First-principles data

Crystal  Space group  System  Theory  Remark  Result
the transition state of the gas-phase reaction MoOF4 + Si(NH2)(OSiH3)3 → Mo(NHSi(OSiH3)3)(OH)F4  -  singlet path; second reactant: a molecular model of an amino group on oxide; surface modeled: silicon oxynitride  ωB97X-D3(BJ)  -  modulus of the imaginary frequency ω‡ 1306 cm-1; net Hirshfeld charge on the first reactant moiety 0.03 e
chlorine-modified silicon (100) (starting surface: clean, p(2×2) asymmetric dimers, amount added: 5.1 atoms/nm²)  -  recoil ejection of SiCl from the surface, recoil: 9.406 eV to whole SiCl, direction: outward normal, Si-Si bonds to surface: 3, depth of group's Si below highest atom: 1.94 Å, cell: 1.18 nm², temperature: 0 K, one trajectory  r2SCAN molecular dynamics  -  atomic-sphere magnetic moment of the SiCl group at t = 117.52 fs 0.17 μB; atomic-sphere magnetic moment of the SiCl group at t = 151.04 fs 0.26 μB
clean RuAl(110) surface  -  surface Ru atom (bonded to 6 Al and 4 Ru, and to O of the adsorbate; 0.1 Å above the adsorbate-free surface's top heavy atom) beside intact adsorbed MoOCl4, θ = 1.00 nm⁻²  RPBE ΔSCF on r2SCAN+rVV10 geometries  its lab check passed, but had no case like this; its calibration, in a metal, may not carry over; at best metastable, as a reacted form is lower  Fermi-referenced Ru 3d5/2 XPS binding energy calibrated to a single measured peak 279.01 eV
a free-standing (011) film of 8 cation layers cut from monoclinic (P21/c) ZrO2  -  with 3 H2O taken up on each face per 38 Å² cell  r2SCAN+rVV10  not checked against measurements  average bond length d_avg in cation layer 1 from the surface (mean of both sides of the slab) 2.141 Å; average bond length d_avg in cation layer 2 from the surface (mean of both sides of the slab) 2.129 Å; average bond length d_avg in cation layer 3 from the surface (mean of both sides of the slab) 2.138 Å; average bond length d_avg in cation layer 4 from the surface (mean of both sides of the slab) 2.136 Å
reaction CH3CH2CH2C* → CH3CH2CHC* + H* on Si-terminated ZrSi2(021) (axes c < a < b)  -  -  r2SCAN+rVV10//rev-vdW-DF2  not checked against measurements  reaction energy with each species adsorbed separately 0.13 eV
low-k organosilicate glass (SiCOH) with a 2:3 CH3:Si ratio (Si27C18O45H54 supercell)  -  one He atom  r2SCAN+rVV10  not checked against measurements; the glass is a bond-switching model; in some cells the gas only turns or shifts at the saddle, or a lower path may be missing, or what the saddle joins is unconfirmed, or the barrier is only a lower bound for its path  median Ea for permeation (highest transition state on the easiest route through the glass vs. the free gas, n = 5 cells) 0.08 eV; ZPE-corrected permeation barrier (highest point on the lowest-barrier path through the glass, relative to the free gas, median of 5 cells) 0.11 eV; 5-cell median of the bottleneck energy on the easiest diffusion path through the glass, relative to the most stable site 0.12 eV; zero-point-corrected migration barrier (maximum along the most favorable pathway through the glass, referenced to the deepest site, median of 5 simulation cells) 0.13 eV
paired Y_Hf and V_O at the 180° DW on (100) in o-HfO2 (Pca2_1)  -  with the tetragonal pattern reversed and the polar layers in register, charge +1, defect at (0, 0, 0) and (0.25, -0.25, -0.25) of the non-polar parent's cell, 3-fold O site, one defect per 51 Å² of wall, wall moving with oxygen crossing the cation plane  r2SCAN+rVV10  not checked against measurements  pristine-wall migration barrier for the same area of wall 0.097 eV
dihafnium sulfide  P63/mmc, hexagonal  crystal structure from r2SCAN  r2SCAN with spin–orbit coupling  -  ρλ along the a axis at constant λ 24.0 ×10⁻¹⁶ Ω m²; ρ₀λ product along c (constant mean free path approximation) 26.1 ×10⁻¹⁶ Ω m²; ratio λ/⟨σ⟩ of mean free path to direction-averaged conductivity (constant λ) 24.6 ×10⁻¹⁶ Ω m²
Σ9 (114)[1-10] symmetric tilt grain boundary in diamond-cubic C  -  -  r²SCAN  from thin grains and few k-points, so it can be tenths of an eV off; a lower structure may exist; the cell has a built-in field  position of the highest occupied level relative to the bulk valence band edge -0.45 eV; energy of the lowest empty state relative to the bulk conduction-band edge -0.40 eV
CHCHCCC(ads) → CHCHC(ads) + C2(ads) on mixed-terminated (Ni/Si) NiSi(111)  -  -  optB88-vdW//rev-vdW-DF2  not checked against measurements  reaction energy with each species adsorbed separately -0.10 eV
c-indium sesquioxide  -  Se incorporated on the O sublattice  DD-RSH-CAM  a further charge may be stable  lowest stable charge state 0.00 e
wurtzite Ga0.75Sc0.25N containing 12.5 at.% lutetium relative to total cations  -  unstressed, disorder represented by a single Ga30Sc12Lu6N48 quasirandom cell  HSE  not checked against measurements  unit-cell edge length a 3.353 Å; cell length c 5.198 Å
niobium mononitride  Fm-3m, cubic  under uniaxial tension along [111], all other stress components relaxed  r²SCAN  in r2SCAN the structure is unstable, or nearly so, even before it's strained  deformation energy ΔE at 1% strain in tension 0.6 meV/atom; deformation energy ΔE at 2.5% strain in tension 3.8 meV/atom; deformation energy ΔE at 5% strain in tension 15.8 meV/atom; deformation energy ΔE at 7.5% strain in tension 35.6 meV/atom; deformation energy ΔE at 10% strain in tension 61.5 meV/atom; deformation energy ΔE at 12.5% strain in tension 90.8 meV/atom
2H-aluminum nitride  -  C interstitial, N↑ − N↓ equivalent to 2 μB at q = 0 and 1 μB at q = -1, higher-lying local minimum at q = 0  HISS  the spin is unsure; such values missed their lab check  Franck–Condon relaxation energy in charge state 0 after a vertical transition from charge state -1 1.16 eV; electron–phonon coupling strength (Huang–Rhys factor) in charge state 0, from the geometry of charge state -1 22; energy of the effective phonon mode at charge 0, 1D configuration coordinate for the 0/-1 transition 47 meV; Franck–Condon relaxation energy in charge state -1 after a vertical transition from charge state 0 1.28 eV; electron–phonon coupling strength (Huang–Rhys factor) in charge state -1, from the geometry of charge state 0 20; energy of the effective phonon mode at charge -1, 1D configuration coordinate for the 0/-1 transition 59 meV
gaseous Ge(iPr)Cl3  -  name: trichloro(isopropyl)germane  ωB97M-V without VV10//ωB97X-D3(BJ)  -  electric dipole moment 3.11 D
the gas-phase dissociation Ti(NMe2)(OH)3 → Ti(OH)3 + NMe2  -  -  ωB97M-V//ωB97X-D3(BJ)  not checked against measurements  bond dissociation energy at 0 K 2.85 eV